Simulation summary

Am2Ti2O7 (space group Cmc21) was studied in r²SCAN, where its mean atoms-in-molecules (AIM) basin volume for Am equals 17.1 Å3, its mean atoms-in-molecules (AIM) basin volume for Ti equals 6.8 Å3 and its mean atoms-in-molecules (AIM) basin volume for O equals 12.3 Å3.